- hydroxylated α-cristobalite SiO$_{2}$(101) (single silanols, 4.9 OH/nm²), band of the Si-O stretch of OH bonded to Si (2 modes per cell) at the reacting site before the step Hf-O-H* + InMe3 → Hf-O-InMe2* + CH4 (earlier: HfCl4 binds at O-H and loses Cl as HCl, then H2O replaces the grafted group's Cl with OH, releasing HCl (three times)), 1.6 nm² cell: PBEsol (remark: such values missed their lab check in r2SCAN+rVV10) intensity-weighted band center in the harmonic approximation 942 1/cm
- (001) facet of monoclinic HfO$_{2}$ hydroxylated to 7.6 bridging OH sites per nm², band of the O-H stretch of hydrogen-bonded OH bonded to two Hf (3 modes per cell) at the reacting site before the step O-H* + MoO2Cl2 → O-MoO2Cl* + HCl, 1.1 nm² cell: PBEsol (remark: such values missed their lab check in r2SCAN+rVV10) intensity-weighted band center in the harmonic approximation 3150 1/cm
- β-Si3N4(0001) with 6.0 NH2 and 6.0 NH per nm², band of the N-H stretch of weakly hydrogen-bonded NH bonded to two Si (one mode per cell) at the reacting site after the step N-H* + N-HfCl3* → (N)2HfCl2* + HCl (earlier: HfCl4 binds at N-H and loses Cl as HCl), 1.5 nm² cell: PBEsol (remark: such values missed their lab check in r2SCAN+rVV10; another conformer than in r2SCAN+rVV10; the product may have lower forms) vibrational frequency in the harmonic approximation 3281 1/cm
- clean GaN(10$\bar{1}$0) slab, band of the rock of CH3 bonded to N (mixed with the antisymmetric deformation of CH3 bonded to N; the highest in wavenumber of 3 such; 4 modes per cell) at the reacting site after the step Hf(NMe2)4 → Hf(NMe2)3* + NMe2*, 1.0 nm² cell: rev-vdW-DF2 (remark: the product may have lower forms) intensity-weighted band center in the harmonic approximation 1223 1/cm
- clean Si(001)-2×1, band of the antisymmetric Si-C stretch of C bonded to four Si (mixed with the rock of SiH3 bonded to Si; rock of SiH2 bonded to C and Si; the lower in wavenumber of 2 such; one mode per cell) at the reacting site after the step Si2H6(g) → Si2H5* + H* (at the two atoms of one dimer (bare Si and bare C)), 2.4 nm² cell: r2SCAN+rVV10 (remark: the product may have lower forms; less sure, as it couples to atoms that were held) vibrational frequency in the harmonic approximation 527 1/cm, harmonic wavenumber ν̃ of the deuterated analogue (D instead of H) 424 1/cm
- pristine Ru(0001), band of the symmetric Si-C stretch of CH3 bonded to Ru and Si (one mode per cell) at the reacting site before the step Cl* + SiMe3* → SiMe3Cl (earlier: SiMe3Cl dissociates at its bond to Cl), 1.0 nm² cell: PBEsol (remark: such values missed their lab check in r2SCAN+rVV10) vibrational frequency in the harmonic approximation 565 1/cm
- cubic indium monophosphide (F$\bar{4}$3m), (Cd$_{\mathrm{In}}$–P$_{\mathrm{In}}$) defect complex, charge +1, Cs symmetry, local vibrational mode: the 7th highest of 9 found about its light atoms, in a phonon gap: r2SCAN (remark: its lab check passed, but had no case like this; further local modes may be missing) vibrational frequency in the harmonic approximation 193 1/cm
- a-InGaZnO$_{4}$ (6.9 OH/nm²), band of the antisymmetric deformation of CH3 bonded to Sn (6 modes per cell) at the reacting site before the step O-SnMe3* + H2O → O-SnMe2(OH)* + CH4 (earlier: SnMe4 binds at O-H and loses Me as CH4), 1.2 nm² cell: PBEsol (remark: such values missed their lab check in r2SCAN+rVV10; one small patch, and a learned potential made the glass) intensity-weighted band center in the harmonic approximation 1378 1/cm